Q: What does PET-OMat-S (machine-learned potential) give for the (110) face of V5W4Cr intermetallic (P4/mmm, No. 123) (4.3 Å film)?
A: The surface energy is 2.77 J/m².

Task: estimate the HISS result for the (001) face of Pd8AuIn2 intermetallic (Immm, No. 71) (18.0 Å film) (remark: doubtful: it includes the strain energy of another functional's geometry).
Answer: surface energy 1.47 J/m²

Task: estimate the PBEsol result for the (11-20) face of LaAg2Zn intermetallic (R-3m, No. 166) (11.4 Å film).
Answer: surface energy 1.05 J/m²

Task: estimate the HSE06 result for the (100) surface of Fe2PdAl2B2 (Cmmm) (4.3 Å film) (remark: doubtful: it includes the strain energy of another functional's geometry).
Answer: surface energy 2.43 J/m²

Q: What does HSEsol give for the (100) face of VGe2 (vanadium germanide) (I4/mmm, No. 139) (4.9 Å film) (remark: doubtful: it includes the strain energy of another functional's geometry)?
A: The surface energy is 1.90 J/m².

Task: estimate the r²SCAN+SOC result for the (110) surface of ZrNH (F-43m) (8.8 Å film) (remark: doubtful: it includes the strain energy of another functional's geometry).
Answer: surface energy 1.46 J/m²

Q: What does LDA give for the (110) surface of NbMo3 (Fm-3m) (11.2 Å film) (remark: doubtful: it includes the strain energy of another functional's geometry)?
A: The surface energy is 3.12 J/m².

Q: What does r2SCAN give for the (100) face of AgCuAu2Sn2 intermetallic (Immm, No. 71) (7.9 Å film)?
A: The surface energy is 0.73 J/m².

Q: What does PET-OMAD-S (machine-learned potential) give for the (001) surface of ZnAs2 (P43212) (9.7 Å film)?
A: The surface energy is 0.41 J/m².

Q: What does PBEsol give for the (110) face of KTaN2 (potassium tantalum nitride) (I-42d, No. 122) (4.1 Å film)?
A: The surface energy is 1.72 J/m².

Q: What does MACE-MPA-0 (machine-learned potential) give for the (110) face of Mg2TaPt3 intermetallic (P4/mmm, No. 123) (8.1 Å film)?
A: The surface energy is 1.58 J/m².

Task: estimate the TM result for the (010) surface of BeHgS2 (Pmn21) (15.3 Å film) (remark: doubtful: it includes the strain energy of another functional's geometry).
Answer: surface energy 0.35 J/m²